1. monoclinic VCaKBr6 (C2/c, no. 15): r2SCAN+U+rVV10 nearest-neighbour V–Br distance 2.56 Å, nearest-neighbour Ca–Br distance 2.87 Å, nearest-neighbour K–Br distance 3.21 Å
2. Ca4SnBi2 (C2/m): r2SCAN+rVV10 Bi 6p PDOS per atom integrated over occupied states 4.6, Bi 6p-band center vs. EF (occupied states) -2.36 eV